Calculated properties

compound; case; theory; remark; result
O3 adsorbed on a bare TiC(100) slab; not dissociated, surface concentration 0.82E14 cm-2; rev-vdW-DF2; at best metastable, as a reacted form is lower in r2SCAN+rVV10; shortest bond from adsorbate O to surface Ti 1.97 Å
HCOOH on the unpassivated, Ti-terminated (111) surface of TiN; not dissociated, surface concentration 1.08E14 cm-2; r2SCAN+rVV10; "the slab's magnetism is unchecked; the slab's magnetism is probably much exaggerated; at best metastable, as a reacted form is lower in r2SCAN+rVV10"; "shortest bond from adsorbate O to surface Ti 2.05 Å; shortest bond from adsorbate C to surface Ti 2.13 Å; largest change in C-O bond length on adsorption 0.213 Å; largest change in C-H bond length on adsorption -0.009 Å; largest change in O-H bond length on adsorption 0.002 Å"